Measurements on MgO (Fm-3m) find an electron affinity of 1 eV. With r2SCAN+D4, we obtain for the (11-20) surface of wurtzite MgO (P63mc) (5.0 Å film) an electron affinity χ of 2.2 eV.
Calculations on a 2D sheet of GaSe (gallium selenide) with DFT (PBEsol) yield an electron affinity χ of 3.6 eV.